Q: What does PBEsol give for ZrAuZn2 (space group P4/mmm, no. 123)?
A: The room-temperature resistivity is 36.5 uOhm cm.

Q: What does PBEsol give for Ba3Sr (space group P4/mmm, no. 123)?
A: The room-temperature resistivity is 40.7 uOhm cm.